Computed values

We ran MS0 on AuNiF₆ (space group P-3) and found that its net magnetization is 0.13 μ_B/atom. When TbPtC₂ (space group Amm2) is calculated with DFT (PBEsol), the net magnetization is 1.44 μ_B/atom. When PtCoNi₄ (space group Pmmm) is calculated with SCAN+rVV10, the net magnetization is 0.88 μ_B/atom. We ran DFT (PBEsol) on Sr₂NiTaO₆ (space group Fm-3m) and found that its net magnetization is 0.10 μ_B/atom. We ran r2SCAN meta-GGA on Ni₂Co₃Cu₃Al₂ (space group Pm) and found that its net magnetization is 0.66 μ_B/atom. When La₄Ni₃PdO₁₀ (space group P-1) is calculated with DFT (PBEsol), the net magnetization is 0.16 μ_B/atom. We ran DFT (PBEsol) on CrNi₆Sn (space group P4/mmm) (+2% uniaxial strain along [001], other dimensions held) and found that its net magnetization is 0.23 μ_B/atom. When MnTeS₂ (space group R-3m) (+2% biaxial strain in the (0001) plane) is calculated with DFT-LDA, the net magnetization is 0.49 μ_B/atom. We ran rev-vdW-DF2 on ZrV₂Se₄Te₂ (space group P3m1) (spins alternating (10-10) planes) and found that its net magnetization is 0.00 μ_B/atom. We ran TM on MnZn₂ (space group P4/mmm) (remark: not the ground state) and found that its net magnetization is 0.97 μ_B/atom. When CuCo₄Ni₃ (space group C2/m) is calculated with r2SCAN meta-GGA, the net magnetization is 1.16 μ_B/atom. When Cs2RbMnO4 (space group Imm2) (spins parallel) is calculated with r2SCAN meta-GGA, the net magnetization is 0.25 μ_B/atom. When Pt₂NiZn (space group I4/mmm) (spins ferromagnetic) is calculated with DFT (PBEsol), the net magnetization is 0.24 μ_B/atom. We ran r2SCANh on MgCrF₅ (space group C2/c) (spins up-down-up-down) and found that its net magnetization is 0.00 μ_B/atom. We ran DFT (PBEsol) on MnCo₂Al₄ (space group R-3m) and found that its net magnetization is 0.44 μ_B/atom. When CaCo₂O₃ (space group Cmmm) is calculated with r2SCAN meta-GGA, the net magnetization is 0.78 μ_B/atom.